crystal, space group, case, method, remark, result, measured
GaS (gallium(II) sulfide), -, "two-dimensional crystal, uniaxial strain of -0.8% parallel to the shortest primitive vector", SevenNet-l3i5+D3(BJ) (machine-learned potential), -, "total energy per atom referenced to zero strain 0.330 meV/atom; σ2D (uniaxial, tensile positive) -0.477 N/m", -
cubic STO, "Pm3̄m, No. 221", -, WC, doubtful, hole conductivity effective mass (directional harmonic mean) 1.160 mₑ, -
HfGeO₄ (hafnium germanate), "Pmmn, No. 59", lattice fixed to that of HfZrO₄, GW (G0W0 from PBE), -, calculated energy band gap 1.04 eV, -
Sn2CGe, Pmm2, -, DFT-PBEsol, -, lowest zone-center optical phonon frequency (negative if imaginary) 75.71 cm^-1, -
2H-gallium(III) phosphide, -, under biaxial strain of +1.5% in the (0001) plane, DFT (r2SCAN), -, CBM effective mass 0.18 mₑ, "GaP (F-43m): electron mass 0.25 m_e (n-type, cyclotron mass, B along [100], pulsed-field cyclotron resonance)"
CuPt-ordered In₀.₅Ga₀.₅P, -, "[0001] axis strained by +1.5%, remaining dimensions unchanged", WC, -, calculated energy band gap 0.53 eV, "unstrained In0.5Ga0.5P (CuPt-ordered, R3m): band gap 1.85 eV (298 K, ordered alloy, smallest gap observed)"
β′-AgZn, -, -, DFT (r2SCAN), -, calculated energy band gap 0.00 eV, "AgZn (phase not stated): band gap 0 eV (metallic, no gap)"
Zn5Se2Te3, R3m, -1.2% biaxial strain in the (0001) plane, Stillinger-Weber (force field), -, total energy per atom referenced to zero strain 3.529 meV/atom; average in-plane stress (σxx + σyy)/2 (tensile > 0) -1.901 GPa, -